DFT results

LuKSe2 [P-3m1], +2% isotropic strain within the (10-10) plane; r2SCAN+D3(BJ)-ATM+SOC; cell volume per atom: 28.5 Å³ per atom
BaCuZnAl [R3m]; SevenNet-0 (machine-learned potential); cell volume per atom: 24.4 Å³ per atom
ordered In0.5Al0.5P0.5Sb0.5 [P2221]; PET-MAD-S 1.6 (machine-learned potential); cell volume per atom: 27.2 Å³ per atom
AuNbTi [P-3m1]; r2SCAN; cell volume per atom: 16.9 Å³ per atom
WAg3O3F3 [R3]; PET-OMat-S+D3(BJ) (machine-learned potential); cell volume per atom: 14.4 Å³ per atom
ordered ScTe0.5Se1.5 [P1], -4.5% isotropic strain within the (010) plane; SOGGA; cell volume per atom: 23.0 Å³ per atom
PbHg3S4 [P-43m]; HSE06; cell volume per atom: 28.2 Å³ per atom
AlCu2Co [Pmmm]; PBEsol; cell volume per atom: 11.4 Å³ per atom